First-principles data

A (010) film of La2C2O (about 9 Å thick (on the ordered crystal's own axes), with B for the outermost C) was studied in DFT (r2SCAN), where its work function equals 3.07 eV.

Rb2VCl3F (Immm) was studied in BEEF-vdW (remark: not the ground state), where its net magnetization equals 0.43 μ_B/atom.

Ga substituting for Si in La2RhSi3 (P6/mmm) (1 in 12) was studied in DFT-PBEsol, where its energy of substitution equals 0.55 eV.

Within DFT-PBEsol, ZnTaNbN4 (Imma) is found to have an elastic Debye temperature θD of 557.5 K.

the (1 0 0) Ga2BN2P surface (Imm2) (4.8 Å film) was studied in DFT (r2SCAN), where its ionisation energy equals 5.39 eV.

Within PET-OMat-S (machine-learned potential), the P_Te defect (site 2 of 4) in WMo2Se2Te4 (P3m1) (1 in 28) (remark: doubtful: it includes the strain energy of another functional's geometry) is found to have an energy of substitution of 0.24 eV.

Within DFT (r2SCAN), the Pb_Ga defect in CoGaSn (F-43m) (1 in 8) is found to have a cell length a of 5.931 angstrom, an average of the 4 shortest interatomic distances from the doping site of 2.625 angstrom and a relative change in volume per atom of 2.768 %.

Within DFT-PBEsol, Mg4MnCd3S4Te4 (Cm) is found to have a largest local spin magnetic moment μ_spin of 4.208 μ_B and a mixing energy relative to MgCdSTe and MgMnSTe in the Pmc21 structure of -2.375 meV per atom.

the (11-20) RbHS surface (R3m) (15.5 Å film) was studied in MVS, where its conduction band minimum below the vacuum level equals 0.90 eV.

A (110)-oriented slab of NaBa2RuO6 (about 12 Å thick, with N for the outermost O) was studied in hybrid DFT (HSE06), where its ionisation energy equals 4.69 eV.

Within sX-LDA, MgSn7O8 (Amm2) is found to have a calculated band-gap energy of 1.13 eV.

The (001) surface of RhAg2F8 (C2/m) (8.7 Å film) was studied in DFT-PBEsol, where its surface energy σ equals 0.12 J/m^2.